At the revPBE level, MgHgS2 [R3m] shows a harmonic mean of the directional hole effective masses of 0.302 m₀.
At the PBE level, a film, in (101) orientation, of AgAu (about 10 Å thick ({111} on the underlying cubic axes)) shows an a of 2.909 Å, a lattice parameter b of 5.116 Å, a nearest-neighbor distance averaged over all atoms of 2.904 Å and a thickness d from the bottommost to the topmost atom of 7.227 Å.
At the PBEsol level, a (10-10)-oriented surface of NiAs-type CrSb (7.0 Å film) shows an electron work function of 4.81 eV.
At the PBE level, AlInB3N5 [Cm, monoclinic] (remark: doubtful: it includes the strain energy of another functional's geometry) shows an E_form of -0.56 eV/atom.
At the PBEsol level, a (11-20)-oriented surface of AlBNSb [P3m1, trigonal] (6.8 Å film) shows an electron affinity of 4.07 eV.
According to PBEsol+D3, a (110)-oriented surface of LiBO2 [I-42d, tetragonal] (4.5 Å film) (remark: doubtful: it includes the strain energy of another functional's geometry) has a surface energy per unit area of 1.31 J/m^2.
At the PBE level, a (11-20)-oriented surface of Ge2SiC [P3m1, trigonal] (8.7 Å film) shows an ionization potential of 4.59 eV.
At the PBE level, InGa2Al3Sb6 [P31m] shows an a of 7.681 Å, a unit-cell parameter c of 7.296 Å, a calculated density of 4.748 g/cm3, a nearest-neighbor distance averaged over all atoms of 2.705 Å and a smallest interatomic separation of 2.675 Å.